At the hybrid DFT (HSE06) level, F4 Ir1 O2 Rb2 [C2/m, #12] shows a total magnetic moment per atom of 0.11 μB per atom. According to DFT (r2SCAN), Hf4 Mo1 Pd3(110) [P4/mmm, #123] (11.5 Å slab) has an E_surf of 1.84 J/m². According to DFT-PBEsol, a germanium atom occupying a silicon lattice site in full-Heusler Co2FeSi (site fraction 1/8) has a ΔE_sub of 0.86 eV. According to hybrid DFT (HSE06), a neutral Zr vacancy (site 3 of 8) in Zr8C3N5 [Cm] (48-atom cell) has a mean density of states in a window of roughly ±0.4 eV centred on EF of 0.180 states/eV per atom. According to DFT (r2SCAN), O6 Th1 Ti1 Zr1(010) [Cm, #8] (7.8 Å slab) has an E_surf of 1.04 J/m². At the r2SCAN+D3(BJ) level, a 2D sheet of Br1 I1 Nb1 Se2 [P-1, #2] (layer count 2) (remark: doubtful) shows a hole effective mass mh* harmonically averaged over directions of 1.779 m₀. According to DFT (r2SCAN), neutral antisite silver on the zirconium sublattice (14-fold site) in Ag1 Pt1 Zr4 [P4/mmm, #123] (24-atom host supercell) has an average outward relaxation of the first-neighbor shell around the defect of -0.024 Å and a displacement d_max of the most displaced host atom of 0.174 Å. According to hybrid DFT (HSE06), Cu1 Pt3 Y2(10-10) [P63/mmc, #194] (14.1 Å slab) (remark: doubtful: it includes the strain energy of another functional's geometry) has an E_surf of 1.67 J/m². According to DFT-PBEsol, the (010) surface plane of lithium ozonide (LiO3) [Imm2, #44] (12.4 Å slab) has an E_surf of 0.47 J/m². At the rev-vdW-DF2 level, Au1 Ba2 In4 Pd3 [C222, #21] shows a mean density of states in a window of roughly ±0.4 eV centred on EF of 0.571 states/eV per atom. According to DFT-PBEsol, Ag substituting for Pb in NaAuPbTe2 [P-1] (1 in 6) has a calculated largest Eg near the Fermi energy of 0.946 eV and a calculated energy separation between the highest filled and lowest empty states of 0.000 eV. According to DFT-PBEsol, Al1 Si1 Ta4 [I422, #97] has a mean density of states in a window of roughly ±0.4 eV centred on EF of 0.611 states/eV per atom.